Relaxed structures from a DFT study of Ir on Zn's site in ZnO (P63mc)

They can include metastable forms and reference structures, such as a clean host or a free molecule. Learned potentials proposed many of the starting structures, and made any amorphous part.

A periodic cell (IrO70Zn69, net moment 3 μB), relaxed in HSE06:
140
Lattice="0 11.2078 -5.2115 8.0885 -8.4059 -5.2115 -8.0885 -8.4059 -5.2115" pbc="T T T"
O -0.002 -9.343 -13.657
O -0.001 -3.729 -13.652
Zn -0.032 -7.494 -12.993
Zn -1.615 -4.671 -13.027
Zn 1.618 -4.623 -12.988
Zn -3.238 -1.871 -13.031
Zn -0.005 -1.858 -13.026
Zn 3.24 -1.858 -13.026
O -0.01 -13.057 -11.051
O -1.618 -10.272 -11.056
O -3.235 -7.468 -11.06
O -3.225 -1.888 -11.054
O -4.739 0.868 -11.111
O 1.617 -10.274 -11.049
O -0.012 -7.483 -11.018
O 3.248 -7.484 -11.016
O -1.613 -4.677 -11.049
O 1.617 -4.655 -11.012
O -0.001 -1.868 -11.048
O 3.234 -1.868 -11.049
O -1.6 0.933 -11.049
O 1.616 0.929 -11.047
O 4.831 0.932 -11.049
Zn -0.018 -14.923 -10.418
Zn -1.625 -12.133 -10.42
Zn 1.617 -12.144 -10.425
Zn -0.001 -9.352 -10.411
Zn -1.624 -6.54 -10.412
Zn 1.618 -6.54 -10.437
Zn -3.232 -3.749 -10.426
Zn -0.009 -3.731 -10.411
Zn 3.244 -3.731 -10.412
Zn -4.846 -0.963 -10.423
Zn -1.621 -0.934 -10.428
Zn 1.617 -0.937 -10.422
Zn 4.854 -0.935 -10.428
Ir -6.497 1.849 -10.356
Zn -3.211 1.876 -10.421
Zn 0.008 1.872 -10.425
Zn 3.224 1.872 -10.425
Zn 6.439 1.876 -10.421
O -3.227 -9.332 -8.46
O -4.845 -6.532 -8.461
O 1.618 4.668 -8.451
O -1.623 -12.138 -8.442
O 1.617 -12.144 -8.444
O 0 -9.345 -8.435
O 3.233 -9.345 -8.435
O -1.619 -6.538 -8.436
O 1.618 -6.54 -8.449
O 4.855 -6.538 -8.435
O -6.471 -3.736 -8.446
O -3.236 -3.739 -8.448
O -0.005 -3.733 -8.435
O 3.241 -3.733 -8.435
O 6.471 -3.739 -8.447
O -4.852 -0.938 -8.445
O -1.619 -0.933 -8.447
O 1.618 -0.934 -8.442
O 4.855 -0.934 -8.447
O -3.234 1.867 -8.445
O 0.003 1.87 -8.446
O 3.233 1.87 -8.446
O 6.471 1.866 -8.445
O -4.851 4.677 -8.44
O -1.622 4.665 -8.448
O 4.857 4.666 -8.448
O -6.466 1.874 -8.229
Zn -4.843 -10.281 -7.862
Zn -1.622 -10.271 -7.813
Zn 1.617 -10.278 -7.813
Zn 4.855 -10.271 -7.814
Zn -3.239 -7.472 -7.818
Zn 0.002 -7.473 -7.823
Zn 3.233 -7.473 -7.823
Zn -4.854 -4.67 -7.817
Zn -1.621 -4.672 -7.816
Zn 1.618 -4.673 -7.832
Zn 4.856 -4.671 -7.815
Zn -6.471 -1.869 -7.815
Zn -3.233 -1.875 -7.822
Zn -0.001 -1.865 -7.819
Zn 3.237 -1.865 -7.819
Zn 6.468 -1.875 -7.821
Zn -4.816 0.91 -7.78
Zn -1.612 0.935 -7.825
Zn 1.618 0.935 -7.822
Zn 4.848 0.934 -7.825
Zn -3.238 3.734 -7.815
Zn 0 3.739 -7.824
Zn 3.236 3.739 -7.824
Zn -1.616 6.533 -7.82
Zn 1.618 6.536 -7.825
O -6.468 -7.341 -5.893
O 1.618 -4.672 -5.852
O -0.131 9.26 -5.911
O -3.233 -7.469 -5.839
O 0.002 -7.471 -5.842
O 3.234 -7.471 -5.841
O 6.469 -7.47 -5.84
O -1.62 -4.671 -5.84
O 4.855 -4.67 -5.838
O -4.843 -4.649 -5.84
O -3.236 -1.866 -5.845
O -0.002 -1.867 -5.839
O 3.237 -1.866 -5.839
O -1.618 0.938 -5.848
O 1.618 0.934 -5.842
O -3.241 3.727 -5.837
O 0.001 3.736 -5.845
O 3.235 3.736 -5.846
O -1.633 6.514 -5.843
O 1.618 6.53 -5.844
Zn -4.832 -6.514 -5.206
Zn -1.613 -6.537 -5.215
Zn 1.618 -6.535 -5.218
Zn 4.849 -6.537 -5.215
Zn -3.227 -3.727 -5.209
Zn 0.002 -3.742 -5.23
Zn 3.233 -3.74 -5.227
Zn -4.854 -0.947 -5.199
Zn -1.623 -0.928 -5.227
Zn 1.618 -0.933 -5.225
Zn 4.857 -0.928 -5.224
Zn -3.229 1.866 -5.199
Zn -0.002 1.87 -5.224
Zn 3.238 1.87 -5.225
Zn -1.622 4.654 -5.213
Zn 1.618 4.663 -5.213
Zn -0.011 7.434 -5.211
O 0 -3.752 -3.254
O 3.234 -3.748 -3.251
O -1.629 -0.925 -3.252
O -3.231 -3.733 -3.231
O 1.616 -0.934 -3.24
O -0.008 1.873 -3.249
Zn -0.014 -1.878 -2.661
Zn -1.614 0.934 -2.608
Zn 1.618 0.945 -2.644
Zn 0.001 3.735 -2.605

A periodic cell (IrO70Zn69, charge +1, net moment 2 μB), relaxed in HSE06:
140
Lattice="0 11.2078 -5.2115 8.0885 -8.4059 -5.2115 -8.0885 -8.4059 -5.2115" pbc="T T T"
O 0 -9.369 -13.621
O -0.014 -3.716 -13.632
Zn -0.001 -7.475 -13.086
Zn 1.616 -4.668 -13.085
Zn -1.624 -4.665 -13.02
Zn -3.238 -1.869 -13.032
Zn -0.003 -1.85 -12.999
Zn 3.232 -1.848 -12.991
O -3.235 -7.482 -11.051
O 0.008 -7.474 -11.103
O 3.21 -7.467 -11.126
O 1.615 -4.687 -11.102
O -3.228 -1.886 -11.057
O -1.601 0.937 -11.057
O 4.839 0.928 -11.058
O -0.001 -13.058 -11.044
O -1.625 -10.273 -11.034
O 1.613 -10.281 -11.034
O -1.615 -4.68 -11.048
O 0.005 -1.865 -11.018
O 3.224 -1.866 -11.012
O -4.755 0.87 -10.99
O 1.619 0.926 -11.039
Ir -6.601 1.943 -10.741
Zn -0.029 -14.899 -10.381
Zn -1.621 -12.138 -10.411
Zn 1.623 -12.142 -10.402
Zn 0.001 -9.331 -10.435
Zn -1.602 -6.551 -10.443
Zn 1.612 -6.543 -10.444
Zn 0.009 -3.751 -10.448
Zn 3.223 -3.755 -10.448
Zn -3.224 -3.745 -10.422
Zn -4.847 -0.993 -10.394
Zn -1.628 -0.929 -10.434
Zn 1.614 -0.929 -10.385
Zn 4.86 -0.938 -10.428
Zn -3.189 1.887 -10.398
Zn 0.006 1.875 -10.432
Zn 3.231 1.871 -10.431
Zn 6.421 1.872 -10.393
O -6.522 1.898 -8.652
O -0.005 -9.336 -8.454
O 3.221 -9.335 -8.461
O 4.854 -6.556 -8.462
O -4.831 -6.521 -8.455
O -1.613 -6.546 -8.462
O 1.62 -6.543 -8.469
O 0.003 -3.752 -8.46
O 3.235 -3.756 -8.461
O -1.614 4.662 -8.454
O 1.623 4.666 -8.453
O 4.856 4.675 -8.457
O -1.623 -12.137 -8.434
O 1.616 -12.141 -8.425
O -3.258 -9.337 -8.44
O -6.467 -3.749 -8.442
O -3.227 -3.726 -8.446
O 6.464 -3.74 -8.438
O -4.871 -0.942 -8.429
O -1.633 -0.926 -8.449
O 1.614 -0.933 -8.366
O 4.863 -0.934 -8.446
O -3.242 1.876 -8.432
O -0.012 1.875 -8.448
O 3.241 1.873 -8.449
O 6.456 1.874 -8.434
O -4.832 4.688 -8.401
Zn -0.047 -1.898 -7.867
Zn 3.274 -1.902 -7.867
Zn -4.899 0.955 -7.91
Zn 1.614 0.983 -7.852
Zn -4.809 -10.306 -7.77
Zn -1.618 -10.266 -7.823
Zn 1.609 -10.269 -7.817
Zn 4.823 -10.269 -7.825
Zn -3.224 -7.468 -7.815
Zn 0.006 -7.472 -7.829
Zn 3.232 -7.474 -7.826
Zn -1.62 -4.682 -7.833
Zn 1.619 -4.684 -7.831
Zn 4.852 -4.692 -7.829
Zn -4.836 -4.649 -7.808
Zn -6.468 -1.89 -7.789
Zn -3.246 -1.861 -7.812
Zn 6.463 -1.88 -7.794
Zn -1.628 0.937 -7.818
Zn 4.849 0.929 -7.814
Zn -3.221 3.734 -7.797
Zn 0.003 3.744 -7.82
Zn 3.245 3.745 -7.826
Zn -1.63 6.517 -7.818
Zn 1.62 6.526 -7.815
O 0.018 -7.47 -5.851
O -1.619 -4.668 -5.851
O 1.626 -4.674 -5.853
O -3.209 -7.466 -5.839
O 3.248 -7.474 -5.849
O 6.496 -7.483 -5.839
O -6.388 -7.281 -5.777
O 4.86 -4.676 -5.847
O -4.831 -4.628 -5.834
O -3.238 -1.851 -5.837
O -0.017 -1.881 -5.836
O 3.246 -1.882 -5.84
O -1.618 0.933 -5.841
O 1.618 0.95 -5.825
O -3.242 3.716 -5.828
O 0.001 3.733 -5.842
O 3.246 3.731 -5.849
O -1.641 6.492 -5.844
O 1.627 6.506 -5.84
O -0.123 9.169 -5.784
Zn 1.615 -0.937 -5.633
Zn -1.586 -6.533 -5.218
Zn 1.633 -6.543 -5.218
Zn 4.863 -6.543 -5.221
Zn 0.005 -3.768 -5.228
Zn 3.243 -3.762 -5.215
Zn -3.215 -3.708 -5.203
Zn -4.866 -0.915 -5.234
Zn -1.635 -0.922 -5.214
Zn 4.861 -0.93 -5.201
Zn -3.265 1.843 -5.236
Zn -0.023 1.879 -5.211
Zn 3.263 1.879 -5.217
Zn -1.631 4.635 -5.201
Zn 1.629 4.638 -5.207
Zn -0.01 7.318 -5.151
Zn -4.729 -6.452 -5.144
O -0.002 -3.764 -3.253
O -3.234 -3.734 -3.223
O 3.224 -3.727 -3.239
O -1.631 -0.936 -3.237
O -0.008 1.88 -3.234
Zn -0.107 -1.947 -2.604
Zn -1.619 0.932 -2.607
Zn 1.63 1.065 -2.6
Zn -0.007 3.754 -2.595
O 1.555 -0.898 -2.414

A periodic cell (IrO70Zn69, charge +2, net moment 1 μB), relaxed in HSE06:
140
Lattice="0 11.2078 -5.2115 8.0885 -8.4059 -5.2115 -8.0885 -8.4059 -5.2115" pbc="T T T"
O 0.019 -9.332 -13.656
O -0.015 -3.736 -13.619
Zn 0.033 -7.452 -13.093
Zn 1.613 -4.701 -13.092
Zn -1.635 -4.664 -12.991
Zn -3.205 -1.893 -13.035
Zn 0.014 -1.861 -12.989
Zn 3.228 -1.866 -12.998
O -0.003 -13.071 -11.053
O -1.6 -10.263 -11.051
O 0.026 -7.465 -11.116
O 3.23 -7.471 -11.098
O 1.623 -4.7 -11.115
O -3.207 -1.896 -11.057
O -1.585 0.919 -11.061
O 4.856 0.94 -11.058
O 1.624 -10.283 -11.04
O -3.237 -7.464 -11.039
O -1.61 -4.683 -11.029
O 0.022 -1.875 -11.011
O 3.236 -1.869 -11.019
O -4.71 0.843 -10.974
O 1.629 0.918 -11.035
Ir -6.359 1.811 -10.764
Zn -0.14 -14.873 -10.35
Zn -1.62 -12.123 -10.423
Zn 1.609 -12.138 -10.4
Zn 0.02 -9.321 -10.436
Zn -1.588 -6.556 -10.436
Zn 1.625 -6.545 -10.428
Zn -3.22 -3.764 -10.408
Zn 0.023 -3.762 -10.441
Zn 3.219 -3.754 -10.442
Zn -4.813 -1.088 -10.351
Zn -1.604 -0.946 -10.419
Zn 1.627 -0.935 -10.375
Zn 4.854 -0.925 -10.424
Zn -3.088 1.906 -10.355
Zn 0.026 1.87 -10.429
Zn 3.232 1.877 -10.431
Zn 6.355 1.955 -10.361
O -6.416 1.842 -8.695
O -3.196 -9.338 -8.452
O 0.026 -9.333 -8.457
O 3.239 -9.333 -8.45
O -1.617 -6.553 -8.453
O 1.614 -6.539 -8.459
O 4.841 -6.535 -8.463
O 0.001 -3.757 -8.456
O -6.476 -3.739 -8.453
O 3.228 -3.749 -8.457
O -1.627 4.678 -8.455
O 4.851 4.66 -8.452
O -1.604 -12.149 -8.442
O 1.62 -12.147 -8.429
O -4.865 -6.551 -8.428
O -3.238 -3.746 -8.434
O 6.471 -3.722 -8.45
O -4.847 -0.961 -8.415
O -1.629 -0.934 -8.439
O 1.622 -0.931 -8.352
O 4.873 -0.923 -8.443
O -3.213 1.877 -8.418
O -0.006 1.878 -8.447
O 3.252 1.879 -8.448
O 6.476 1.88 -8.419
O -4.857 4.667 -8.434
O 1.61 4.673 -8.443
Zn -4.702 -10.361 -7.869
Zn -0.038 -1.905 -7.862
Zn 3.288 -1.898 -7.863
Zn -4.834 0.921 -7.856
Zn 1.625 0.992 -7.853
Zn -1.565 -10.28 -7.831
Zn 1.632 -10.276 -7.812
Zn 4.839 -10.274 -7.829
Zn -3.226 -7.471 -7.823
Zn 0.006 -7.473 -7.819
Zn 3.228 -7.468 -7.824
Zn -4.859 -4.66 -7.818
Zn -1.618 -4.688 -7.826
Zn 1.617 -4.682 -7.819
Zn 4.857 -4.672 -7.837
Zn -6.473 -1.884 -7.791
Zn -3.224 -1.889 -7.787
Zn 6.486 -1.86 -7.812
Zn -1.6 0.925 -7.798
Zn 4.856 0.937 -7.802
Zn -3.231 3.748 -7.797
Zn -0.013 3.748 -7.825
Zn 3.231 3.747 -7.816
Zn -1.629 6.537 -7.828
Zn 1.619 6.53 -7.824
O 4.858 -4.655 -5.854
O -3.275 -7.487 -5.837
O -0.02 -7.475 -5.841
O 3.212 -7.468 -5.846
O 6.425 -7.442 -5.848
O -4.879 -4.694 -5.839
O -1.635 -4.672 -5.841
O 1.605 -4.671 -5.838
O -3.239 -1.878 -5.818
O -0.015 -1.878 -5.829
O 3.258 -1.874 -5.827
O -1.618 0.933 -5.828
O 1.616 0.96 -5.822
O -3.231 3.746 -5.832
O 3.23 3.748 -5.834
O -0.009 3.753 -5.845
O -1.602 6.572 -5.847
O 1.616 6.57 -5.841
O -6.6 -7.484 -5.745
Zn 1.62 -0.931 -5.67
O -0.038 9.455 -5.747
Zn -4.834 -6.512 -5.169
Zn -1.629 -6.534 -5.22
Zn 1.597 -6.543 -5.213
Zn 4.801 -6.51 -5.216
Zn -0.015 -3.76 -5.215
Zn 3.232 -3.763 -5.233
Zn -3.255 -3.746 -5.206
Zn -4.857 -0.923 -5.217
Zn -1.64 -0.926 -5.211
Zn 4.886 -0.92 -5.224
Zn -3.251 1.871 -5.23
Zn -0.025 1.896 -5.217
Zn 3.253 1.889 -5.205
Zn -1.625 4.69 -5.213
Zn 1.606 4.67 -5.218
Zn -0.003 7.44 -5.177
O 3.248 -3.77 -3.247
O -3.245 -3.739 -3.227
O 0.005 -3.719 -3.224
O -1.61 -0.925 -3.229
O -0.01 1.866 -3.234
Zn -0.065 -1.889 -2.624
Zn -1.645 0.95 -2.613
Zn 1.597 1.011 -2.621
Zn -0.01 3.752 -2.608
O 1.69 -0.969 -2.406

A periodic cell (IrO70Zn69, charge +3), relaxed in HSE06:
140
Lattice="0 11.2078 -5.2115 8.0885 -8.4059 -5.2115 -8.0885 -8.4059 -5.2115" pbc="T T T"
O 0 -9.338 -13.662
O 0 -3.7 -13.544
Zn 0 -7.478 -13.028
Zn -1.761 -4.771 -12.945
Zn 1.76 -4.77 -12.945
Zn -3.395 -1.946 -12.947
Zn 3.394 -1.945 -12.947
O 0.001 -1.87 -11.327
O 0 -7.463 -11.054
O -4.84 0.936 -11.055
O 4.839 0.936 -11.055
O -1.61 -10.266 -11.044
O 1.609 -10.265 -11.044
O -3.222 -7.464 -11.05
O 3.222 -7.464 -11.05
O -1.622 -4.669 -11.028
O 1.622 -4.669 -11.027
O -3.236 -1.878 -11.028
O 3.236 -1.879 -11.028
O -1.603 0.942 -11.015
O 1.603 0.942 -11.015
Zn 0 -15.044 -10.522
Zn -1.705 -12.09 -10.513
Zn 1.705 -12.089 -10.513
Zn 0 -3.729 -10.463
Zn -1.609 -0.938 -10.468
Zn 1.61 -0.938 -10.467
Zn 0 -9.313 -10.425
Zn -1.613 -6.549 -10.395
Zn 1.612 -6.549 -10.395
Zn -3.237 -3.744 -10.375
Zn 3.238 -3.745 -10.375
Zn -4.854 -0.915 -10.403
Zn 4.854 -0.915 -10.403
Zn -6.463 1.847 -10.441
Zn 6.462 1.847 -10.442
Zn -3.243 1.872 -10.399
Zn 3.242 1.872 -10.399
Zn 0 1.892 -10.344
O 0 -13.076 -10.208
O -3.233 -9.345 -8.452
O 3.233 -9.345 -8.452
O 0 -3.718 -8.5
O -1.598 -0.946 -8.504
O 1.598 -0.946 -8.504
O -6.477 1.869 -8.458
O 6.477 1.869 -8.459
O 0 -9.344 -8.441
O -4.851 -6.539 -8.449
O -1.615 -6.541 -8.43
O 1.615 -6.541 -8.43
O 4.851 -6.539 -8.449
O -6.45 -3.725 -8.423
O -3.226 -3.737 -8.418
O 3.227 -3.737 -8.418
O 6.45 -3.725 -8.423
O -4.846 -0.935 -8.436
O 4.846 -0.935 -8.436
O -3.241 1.861 -8.432
O 0 1.882 -8.382
O 3.241 1.861 -8.432
O -4.859 4.67 -8.445
O -1.609 4.675 -8.416
O 1.609 4.675 -8.416
O 4.858 4.67 -8.445
O -1.582 -12.16 -8.323
O 1.583 -12.16 -8.326
Ir 0.001 -13.078 -8.16
Zn -4.858 -10.271 -7.817
Zn 4.858 -10.271 -7.818
Zn -3.238 -7.458 -7.811
Zn 3.238 -7.458 -7.811
Zn 0 -7.439 -7.789
Zn -4.826 -4.685 -7.824
Zn -1.596 -4.665 -7.819
Zn 1.596 -4.665 -7.819
Zn 4.826 -4.685 -7.824
Zn -3.214 -1.86 -7.828
Zn 0 -1.87 -7.815
Zn 3.214 -1.86 -7.828
Zn -6.469 -1.838 -7.828
Zn 6.469 -1.838 -7.828
Zn -4.849 0.92 -7.81
Zn -1.622 0.909 -7.827
Zn 1.622 0.909 -7.827
Zn 4.849 0.92 -7.811
Zn -3.205 3.715 -7.816
Zn 0 3.746 -7.755
Zn 3.205 3.715 -7.816
Zn -1.6 6.555 -7.827
Zn 1.6 6.555 -7.827
Zn -1.628 -10.096 -7.722
Zn 1.629 -10.096 -7.723
O 0 -1.87 -5.85
O -6.46 -7.469 -5.84
O -3.223 -7.477 -5.832
O 0 -7.482 -5.822
O 3.223 -7.477 -5.832
O 6.46 -7.469 -5.841
O -4.853 -4.681 -5.83
O -1.609 -4.679 -5.842
O 1.609 -4.679 -5.842
O 4.853 -4.681 -5.83
O -3.24 -1.869 -5.849
O 3.24 -1.869 -5.849
O -1.633 0.916 -5.846
O 1.633 0.916 -5.846
O -3.253 3.736 -5.839
O 3.254 3.736 -5.839
O -1.628 6.559 -5.845
O 1.628 6.559 -5.845
O 0 9.35 -5.843
O 0 3.74 -5.728
Zn 0 1.801 -5.266
Zn -4.83 -6.553 -5.219
Zn 4.83 -6.553 -5.219
Zn -1.607 -6.536 -5.193
Zn 1.607 -6.536 -5.193
Zn -3.208 -3.732 -5.237
Zn 0 -3.733 -5.217
Zn 3.208 -3.732 -5.237
Zn -1.618 -0.951 -5.214
Zn 1.618 -0.951 -5.214
Zn -4.834 -0.917 -5.225
Zn 4.834 -0.917 -5.225
Zn -3.239 1.862 -5.221
Zn 3.239 1.862 -5.221
Zn -1.67 4.707 -5.249
Zn 1.67 4.707 -5.249
Zn 0 7.481 -5.223
O -3.245 -3.731 -3.251
O 3.245 -3.731 -3.251
O 0 -3.723 -3.241
O -1.622 -0.941 -3.236
O 1.622 -0.941 -3.236
O 0 1.841 -3.222
Zn 0 3.732 -3.109
Zn 0 -1.862 -2.611
Zn -1.643 0.914 -2.628
Zn 1.643 0.914 -2.628

A periodic cell (IrO70Zn69, charge +2, net moment 1 μB), relaxed in HSE06:
140
Lattice="0 11.2078 -5.2115 8.0885 -8.4059 -5.2115 -8.0885 -8.4059 -5.2115" pbc="T T T"
O 0.001 -9.337 -13.655
O 0.132 -3.724 -13.566
Zn 0.011 -7.471 -13.025
Zn -1.634 -4.694 -12.992
Zn 1.758 -4.739 -12.961
Zn 3.357 -1.957 -12.964
Zn -3.385 -1.908 -12.959
O -0.048 -1.844 -11.297
O -1.631 -10.238 -11.056
O -3.222 -7.446 -11.058
O -4.846 0.94 -11.053
O 4.852 0.938 -11.055
O 1.605 -10.291 -11.03
O 0.007 -7.473 -11.049
O 3.23 -7.48 -11.04
O -1.605 -4.661 -11.047
O 1.634 -4.674 -11.019
O -3.259 -1.874 -11.021
O 3.241 -1.887 -11.021
O 1.609 0.924 -11.037
O -1.614 0.956 -11.011
Zn -1.769 -12.053 -10.467
Zn 0.012 -3.706 -10.482
Zn 1.592 -0.959 -10.486
Zn -1.633 -0.927 -10.461
Zn 0.018 -15.016 -10.443
Zn 1.685 -12.121 -10.437
Zn -0.005 -9.328 -10.417
Zn -1.603 -6.535 -10.412
Zn 1.618 -6.55 -10.399
Zn 3.249 -3.751 -10.382
Zn -3.223 -3.745 -10.398
Zn -4.867 -0.913 -10.398
Zn 4.848 -0.917 -10.41
Zn -6.464 1.861 -10.429
Zn -3.247 1.88 -10.399
Zn 0.01 1.878 -10.373
Zn 3.236 1.862 -10.418
Zn 6.469 1.86 -10.434
O -0.072 -13.037 -10.219
O -3.258 -9.311 -8.455
O -4.857 -6.528 -8.455
O 0.004 -3.72 -8.506
O -1.605 -0.951 -8.491
O 1.599 -0.948 -8.509
O 6.496 1.893 -8.452
O -1.758 -12.054 -8.36
O 0.003 -9.371 -8.435
O 3.221 -9.372 -8.444
O 1.621 -6.551 -8.43
O 4.851 -6.553 -8.44
O -1.602 -6.545 -8.44
O -6.456 -3.725 -8.431
O -3.224 -3.744 -8.432
O 3.23 -3.737 -8.421
O 6.448 -3.725 -8.424
O -4.853 -0.944 -8.427
O 4.847 -0.919 -8.439
O -3.229 1.847 -8.43
O -6.459 1.861 -8.449
O 0.011 1.873 -8.401
O 3.247 1.866 -8.446
O -4.798 4.637 -8.446
O -1.584 4.666 -8.421
O 1.631 4.672 -8.424
O 4.891 4.683 -8.44
O 1.661 -12.259 -8.349
Ir -0.108 -13.019 -8.155
Zn -4.864 -10.265 -7.819
Zn 4.857 -10.285 -7.82
Zn 1.622 -10.24 -7.772
Zn 0.009 -7.472 -7.8
Zn 3.233 -7.488 -7.81
Zn -3.237 -7.439 -7.815
Zn -4.83 -4.676 -7.82
Zn -1.59 -4.669 -7.829
Zn 1.598 -4.672 -7.831
Zn 4.824 -4.694 -7.823
Zn -3.219 -1.871 -7.827
Zn 0.002 -1.873 -7.821
Zn 3.219 -1.857 -7.836
Zn -6.474 -1.848 -7.807
Zn 6.463 -1.834 -7.827
Zn -4.842 0.917 -7.803
Zn -1.608 0.905 -7.83
Zn 1.635 0.908 -7.839
Zn 4.868 0.948 -7.819
Zn -3.178 3.701 -7.808
Zn 0.025 3.735 -7.77
Zn 3.247 3.724 -7.827
Zn -1.605 6.543 -7.823
Zn 1.59 6.548 -7.825
Zn -1.657 -10.119 -7.737
O 1.596 -4.681 -5.851
O -0.002 -1.872 -5.852
O 3.233 -1.863 -5.855
O 1.635 0.919 -5.855
O -6.459 -7.461 -5.843
O -3.219 -7.471 -5.838
O 0.009 -7.484 -5.828
O 3.237 -7.479 -5.831
O 6.483 -7.457 -5.828
O -4.861 -4.682 -5.836
O -1.615 -4.682 -5.849
O 4.82 -4.68 -5.841
O -3.24 -1.879 -5.846
O -1.624 0.912 -5.846
O -3.236 3.721 -5.829
O 3.255 3.741 -5.847
O -1.625 6.555 -5.839
O 1.616 6.558 -5.843
O 0.003 9.351 -5.84
O 0.007 3.737 -5.747
Zn 0.004 1.807 -5.264
Zn -4.827 -6.551 -5.209
Zn -1.599 -6.541 -5.198
Zn 1.618 -6.539 -5.201
Zn 4.844 -6.545 -5.213
Zn -3.219 -3.744 -5.228
Zn -0.009 -3.737 -5.218
Zn 3.189 -3.727 -5.235
Zn -1.621 -0.954 -5.212
Zn -4.844 -0.937 -5.216
Zn 1.613 -0.946 -5.215
Zn 4.822 -0.896 -5.224
Zn -3.233 1.848 -5.212
Zn 3.238 1.871 -5.225
Zn -1.656 4.7 -5.246
Zn 1.671 4.703 -5.25
Zn -0.003 7.485 -5.214
O 3.207 -3.722 -3.252
O -3.235 -3.744 -3.244
O -0.009 -3.724 -3.241
O -1.624 -0.938 -3.233
O 1.611 -0.931 -3.238
O -0.001 1.848 -3.229
Zn -0.004 3.735 -3.064
Zn -0.002 -1.864 -2.608
Zn -1.633 0.916 -2.607
Zn 1.64 0.923 -2.618

A periodic cell (IrO70Zn69, charge +1, net moment 2 μB), relaxed in HSE06:
140
Lattice="0 11.2078 -5.2115 8.0885 -8.4059 -5.2115 -8.0885 -8.4059 -5.2115" pbc="T T T"
O 0.019 -9.349 -13.639
O -0.02 -3.718 -13.612
Zn 0.047 -7.452 -13.121
Zn 1.62 -4.668 -13.084
Zn -1.631 -4.672 -13.007
Zn -3.222 -1.889 -13.028
Zn 0.005 -1.848 -12.99
Zn 3.24 -1.85 -12.998
O -3.234 -7.473 -11.051
O 0.027 -7.467 -11.125
O 3.228 -7.474 -11.102
O 1.622 -4.687 -11.1
O -3.211 -1.914 -11.054
O -1.603 0.928 -11.057
O 4.838 0.937 -11.055
O -0.021 -13.035 -11.045
O -1.614 -10.257 -11.047
O 1.624 -10.281 -11.033
O -1.61 -4.69 -11.038
O 0.013 -1.866 -11.011
O 3.232 -1.865 -11.017
O -4.728 0.763 -10.996
O 1.618 0.926 -11.038
Ir -6.34 1.942 -10.74
Zn -0.123 -14.858 -10.355
Zn -1.637 -12.114 -10.413
Zn 1.614 -12.142 -10.401
Zn 0.014 -9.321 -10.445
Zn -1.587 -6.563 -10.446
Zn 1.624 -6.543 -10.443
Zn -3.221 -3.771 -10.412
Zn 0.014 -3.755 -10.447
Zn 3.228 -3.751 -10.447
Zn -4.841 -1.087 -10.362
Zn -1.623 -0.938 -10.428
Zn 1.623 -0.929 -10.384
Zn 4.865 -0.929 -10.432
Zn -3.185 1.872 -10.393
Zn 0.005 1.87 -10.431
Zn 3.231 1.875 -10.431
Zn 6.425 1.887 -10.397
O -6.419 1.897 -8.651
O 0.016 -9.335 -8.461
O 3.242 -9.336 -8.453
O -1.617 -6.556 -8.462
O 1.617 -6.543 -8.468
O 4.849 -6.547 -8.46
O 0.001 -3.757 -8.46
O 3.234 -3.753 -8.459
O -1.619 4.675 -8.456
O 1.613 4.666 -8.452
O 4.851 4.662 -8.453
O -1.618 -12.14 -8.434
O 1.62 -12.142 -8.424
O -3.22 -9.342 -8.447
O -4.844 -6.526 -8.445
O -6.473 -3.75 -8.442
O -3.227 -3.74 -8.437
O 6.463 -3.726 -8.445
O -4.852 -0.963 -8.409
O -1.627 -0.934 -8.446
O 1.622 -0.933 -8.365
O 4.869 -0.927 -8.448
O -3.22 1.874 -8.433
O -0.004 1.873 -8.448
O 3.248 1.875 -8.447
O 6.479 1.876 -8.431
O -4.838 4.689 -8.42
Zn -0.037 -1.902 -7.866
Zn 3.284 -1.898 -7.866
Zn -4.851 0.931 -7.873
Zn 1.623 0.983 -7.852
Zn -4.745 -10.353 -7.816
Zn -1.586 -10.27 -7.824
Zn 1.628 -10.269 -7.816
Zn 4.855 -10.266 -7.821
Zn -3.233 -7.474 -7.818
Zn 0.005 -7.474 -7.826
Zn 3.231 -7.472 -7.828
Zn -4.845 -4.652 -7.806
Zn -1.616 -4.693 -7.828
Zn 1.618 -4.684 -7.831
Zn 4.857 -4.682 -7.832
Zn -6.472 -1.89 -7.788
Zn -3.226 -1.88 -7.793
Zn 6.482 -1.862 -7.811
Zn -1.612 0.929 -7.813
Zn 4.864 0.937 -7.817
Zn -3.228 3.74 -7.808
Zn -0.008 3.745 -7.825
Zn 3.233 3.744 -7.819
Zn -1.614 6.536 -7.819
Zn 1.617 6.526 -7.814
O 1.61 -4.674 -5.852
O 4.856 -4.669 -5.85
O -3.259 -7.484 -5.838
O -0.012 -7.474 -5.848
O 3.218 -7.47 -5.85
O 6.445 -7.467 -5.838
O -6.552 -7.281 -5.777
O -4.85 -4.653 -5.832
O -1.624 -4.676 -5.846
O -3.226 -1.868 -5.822
O -0.009 -1.882 -5.84
O 3.254 -1.881 -5.835
O -1.618 0.924 -5.839
O 1.618 0.949 -5.824
O -3.237 3.725 -5.836
O -0.01 3.73 -5.848
O 3.235 3.732 -5.841
O -1.624 6.52 -5.844
O 1.61 6.506 -5.839
O -0.098 9.275 -5.777
Zn 1.621 -0.938 -5.632
Zn -4.823 -6.493 -5.168
Zn -1.626 -6.543 -5.22
Zn 1.604 -6.543 -5.217
Zn 4.823 -6.534 -5.217
Zn -0.006 -3.762 -5.213
Zn 3.232 -3.768 -5.227
Zn -3.231 -3.732 -5.199
Zn -4.853 -0.926 -5.223
Zn -1.625 -0.93 -5.201
Zn 4.872 -0.922 -5.213
Zn -3.25 1.855 -5.23
Zn -0.027 1.879 -5.216
Zn 3.259 1.879 -5.21
Zn 1.608 4.638 -5.206
Zn -1.628 4.66 -5.21
Zn -0.005 7.412 -5.181
O 3.238 -3.765 -3.252
O -3.229 -3.731 -3.221
O 0.013 -3.727 -3.238
O -1.594 -0.931 -3.228
O -0.021 1.884 -3.243
Zn -0.043 -1.9 -2.557
Zn -1.628 0.938 -2.602
Zn 1.607 1.065 -2.599
Zn -0.015 3.756 -2.595
O 1.682 -0.899 -2.414
